1. (010)-oriented BiAsS3 surface (space group Pnma, no. 62), d_slab = 7.5 Å: HISS (remark: doubtful: it includes the strain energy of another functional's geometry) specific surface energy 0.16 J/m²
2. (110)-oriented Ta4WC5 surface (space group I4/mmm, no. 139), d_slab = 8.8 Å: DFT-HSE06 (remark: doubtful: it includes the strain energy of another functional's geometry) specific surface energy 1.59 J/m²
3. (001)-oriented Hf2CuSi4 surface (space group Cmcm, no. 63), d_slab = 5.5 Å: HISS (remark: doubtful: it includes the strain energy of another functional's geometry) specific surface energy 2.10 J/m²
4. (10-10)-oriented Hf6PtP2 surface (space group P-62m, no. 189), d_slab = 6.3 Å: MACE-MPA-0 (machine-learned potential) specific surface energy 1.45 J/m²
5. ZrTi2V2N5 (space group I4/mmm), (110) surface, 8.5 Å film: DFT-r2SCAN specific surface energy 1.21 J/m²
6. (101)-oriented FeIr3Ga2 surface (space group P4/mmm, no. 123), d_slab = 5.7 Å: DFT-r2SCAN (remark: doubtful: it includes the strain energy of another functional's geometry) specific surface energy 2.28 J/m²
7. (110)-oriented V2AuS4 surface (space group Imm2, no. 44), d_slab = 12.3 Å: DFT-r2SCAN specific surface energy 0.93 J/m²
8. (010)-oriented Sc3Si surface (space group Pnma, no. 62), d_slab = 12.6 Å: DFT-r2SCAN specific surface energy 1.49 J/m²
9. (100)-oriented CaMgIn surface (space group P4/nmm, no. 129), d_slab = 13.4 Å: DFT-HSE06 (remark: doubtful: it includes the strain energy of another functional's geometry) specific surface energy 0.75 J/m²
10. (001)-oriented Ca2FeN2 surface (space group C2/m, no. 12), d_slab = 5.6 Å: DFT-r2SCAN (remark: not the ground state; doubtful) specific surface energy 1.10 J/m²
11. (010)-oriented Cr3C surface (space group Pnma, no. 62), d_slab = 16.5 Å: DFT-PBEsol specific surface energy 3.77 J/m²
12. (110)-oriented PtPd4Ni4 surface (space group I4/mmm, no. 139), d_slab = 11.3 Å: PET-OMat-S (machine-learned potential) specific surface energy 1.64 J/m²
13. (010)-oriented ordered In0.4Al0.6As surface (space group Cm, no. 8), d_slab = 4.1 Å: DFT-r2SCAN specific surface energy 0.58 J/m²
14. (100)-oriented La2NTe surface (space group P4/nmm, no. 129), d_slab = 9.4 Å: optB86b-vdW (remark: doubtful: it includes the strain energy of another functional's geometry) specific surface energy 0.84 J/m²
15. (100)-oriented VRh surface (space group Cmmm, no. 65), d_slab = 11.5 Å: DFT-HSE06 (remark: doubtful: it includes the strain energy of another functional's geometry) specific surface energy 3.26 J/m²
16. (101)-oriented Co3Pt2Al surface (space group P4/mmm, no. 123), d_slab = 10.4 Å: MACE-MPA-0 (machine-learned potential) specific surface energy 2.02 J/m²